First-principles data

When the reaction CH3C(O)2CHC(CH3)O* → CH3C(O)2CHC(CH2)O* + H* on Ru(10-15) is calculated with r2SCAN+rVV10//rev-vdW-DF2 (remark: the same calculation in rev-vdW-DF2 missed its lab check), the activation barrier from the adsorbed reactant is 0.17 eV.
When ligand loss from Mo(N(CH<sub>3</sub>)<sub>2</sub>)2* to give Mo(N(CH<sub>3</sub>)<sub>2</sub>)* and N(CH<sub>3</sub>)<sub>2</sub>* on Mo(111) is calculated with rev-vdW-DF2 (remark: this method missed its lab check), the activation barrier from the adsorbed reactant is 0.48 eV.
We ran RPBE//rev-vdW-DF2 on the reaction CH3CH2CHC* → CH3CHCHC* + H* on Si-terminated C49-TiSi2(021) (axes a < c < b) and found that its activation barrier from the adsorbed reactant is 0.94 eV.
When the reaction SiHCl* → SiH* + Cl* on Ni-terminated δ-Ni2Si(100) (axes b < a < c) is calculated with r2SCAN+rVV10//rev-vdW-DF2 (remark: the same calculation in rev-vdW-DF2 missed its lab check), the activation barrier from the adsorbed reactant is 0.27 eV.
We ran rev-vdW-DF2 on IrO<sub>3</sub>* → IrO<sub>2</sub>* + O* on Ir(211) (remark: this method missed its lab check) and found that its activation barrier from the adsorbed reactant is 0.36 eV.
When BH<sub>2</sub>OC(CH<sub>3</sub>)(CHC(CH<sub>3</sub>)(O))* → acac* + BH<sub>2</sub>* on Rh(111) (acac: acetylacetonate) is calculated with r2SCAN+rVV10//rev-vdW-DF2 (remark: the same calculation in rev-vdW-DF2 missed its lab check; the slab's lower magnetic state isn't used), the activation barrier from the adsorbed reactant is 0.59 eV and the energy of the transition state relative to the gas-phase reactant is -1.86 eV.
We ran rev-vdW-DF2 on the reaction Ni(acac)2* → Ni(acac)* + acac* on Al/Ni-terminated NiAl(110) precovered with 2.4 CH3 per nm² (1.64 nm² cell, acac: acetylacetonate) (remark: this method missed its lab check on clean surfaces' barriers; only an estimate, as no saddle converged) and found that its activation barrier from the adsorbed reactant is 0.51 eV.
We ran RPBE//rev-vdW-DF2 on the reaction Sc(acac)3* → Sc(acac)2* + acac* on Al/Sc-terminated Al3Sc(111) (acac: acetylacetonate) (remark: DFT didn't follow the whole path; the reactant is unbound in this method, so this means little) and found that its activation barrier from the adsorbed reactant is 0.24 eV.